{"compound": "orthorhombic CsTaF6", "space_group": "Cmmm", "method": "HSE06", "computed band gap [eV]": 8.66}
{"compound": "rhombohedral Li4CdP2", "space_group": "R3m", "method": "G0W0 with spin-orbit coupling", "computed band gap [eV]": 2.02}
{"compound": "orthorhombic LiCdP", "space_group": "Pnma", "method": "r2SCAN", "magnetization M [μB/atom]": 0.00}
{"compound": "1T-Sc2CCl2", "space_group": "P-3m1", "method": "r2SCAN+rVV10", "ε_s": 20.1}
{"compound": "trigonal PdPtPo2", "space_group": "P-3m1", "method": "PBEsol with the coupling to phonons", "Sommerfeld constant γ [mJ/(mol K²)]": 8.21}
{"compound": "trigonal PaIr2P2", "space_group": "P-3m1", "method": "PBEsol, at 300 K with vibrations", "V(300 K) from PBEsol including phonons [A^3/atom]": 17.07}
{"compound": "cubic RbInSn2F6", "space_group": "Fm-3m", "method": "the Bethe-Salpeter equation (on r2SCAN's bands)", "BSE binding energy of the lowest singlet exciton [eV]": 0.270, "singlet–triplet exchange splitting of the lowest exciton [meV]": 131.3}
{"compound": "tetragonal La2BeN2", "space_group": "I4/mmm", "method": "PBE", "enthalpy of formation [eV per atom]": -1.05}
{"compound": "tetragonal RbAg2PO4", "space_group": "I-42m", "method": "at 0 K, r2SCAN", "maximum r_ij^S [pm/V]": 1.89, "maximum clamped n³r/ε (ε along the applied field) [pm/V]": 0.99, "n³r^S in the optimum orientation [pm/V]": 11.8}
{"compound": "AgBiCdSe3", "space_group": "Imm2", "method": "HSE06", "computed band gap [eV]": 0.62}
{"compound": "trigonal Li2UF6", "space_group": "P31m", "method": "derived from r2SCAN+U and from harmonic phonons (PBEsol)", "C_V per unit volume at 298 K from PBEsol harmonic phonons [MJ/(m³·K)]": 3.27}
{"compound": "rhombohedral Na3Ag3Sb2", "space_group": "R-3m", "system": "gap: HSE06, wavelength: 589, thickness: 500", "method": "PBE with independent particles and HSE06's gap, where absorption reaches 1 per μm", "remark": "by direct transitions alone, 0.30 eV above the indirect gap", "photon energy at α = 1 × 10⁴ cm⁻¹ [eV]": 1.04}